Simulation summary

When the pre-reaction complex of the gas-phase protolysis MoO(CH3O)3Cl + CH3OH → MoO(CH3O)4 + HCl (singlet) is calculated with ωB97X-D3(BJ), the H–Cl distance (bond formed in the reaction) is 2.48 angstrom and the Mayer bond order (MBO) of the H–Cl bond created during the reaction is 0.04.
We ran ωB97X-D3(BJ) on the transition state of the gas-phase protolysis Ti(N(CH3)2)2Cl2 + N2H4 → Ti(N(CH3)2)2(NH2NH)Cl + HCl (singlet path, step 1 of 2) and found that its H–Cl distance (bond formed in the reaction) is 2.07 angstrom and its Mayer bond order (MBO) of the H–Cl bond created during the reaction is 0.21.
When the reactant complex of the gas-phase protolysis MoO(CH3O)2Cl2 + CH3OH → MoO(CH3O)3Cl + HCl (singlet) is calculated with ωB97X-D3(BJ), the H–Cl distance (bond formed in the reaction) is 2.53 angstrom and the Mayer bond order (MBO) of the H–Cl bond created during the reaction is 0.03.
We ran ωB97X-D3(BJ) on the TS of the protolysis BCl2OCH3(g) + CH3OH(g) → BCl(OCH3)2(g) + HCl(g) (singlet path) and found that its length of the developing hydrogen–chlorine bond is 1.68 angstrom and its Mayer bond index for the forming H-Cl bond is 0.42.
When the pre-reaction complex of the gas-phase protolysis SiCl3OH + H2O → SiCl2(OH)2 + HCl (singlet) is calculated with ωB97X-D3(BJ), the H–Cl distance (bond formed in the reaction) is 3.21 angstrom and the Mayer bond order (MBO) of the H–Cl bond created during the reaction is 0.00.
We ran ωB97X-D3(BJ) on the TS of the protolysis WO2ClF(g) + HF(g) → WO2F2(g) + HCl(g) (singlet path) and found that its length of the developing hydrogen–chlorine bond is 1.48 angstrom and its Mayer bond index for the forming H-Cl bond is 0.60.
We ran ωB97X-D3(BJ) on the TS of the protolysis MoO2(OH)Cl(g) + H2O(g) → MoO2(OH)2(g) + HCl(g) (singlet path) and found that its length of the developing hydrogen–chlorine bond is 1.50 angstrom and its Mayer bond index for the forming H-Cl bond is 0.57.
When the reaction of VOCl3 with HCOOH to form VO(HCOO)Cl2 and HCl in the gas phase is calculated with ωB97X-D3(BJ), the new H–Cl bond length in the second product is 1.28 angstrom and the H–Cl Mayer bond order in the second product (new bond) is 0.99.
When the TS of the protolysis ZrClI3(g) + HI(g) → ZrI4(g) + HCl(g) (singlet path) is calculated with ωB97X-D3(BJ), the length of the developing hydrogen–chlorine bond is 1.61 angstrom and the Mayer bond index for the forming H-Cl bond is 0.38.
When the pre-reaction complex of the gas-phase protolysis Ta(CH3O)2Cl3 + CH3OH → Ta(CH3O)3Cl2 + HCl (singlet) is calculated with ωB97X-D3(BJ), the H–Cl distance (bond formed in the reaction) is 2.40 angstrom and the Mayer bond order (MBO) of the H–Cl bond created during the reaction is 0.04.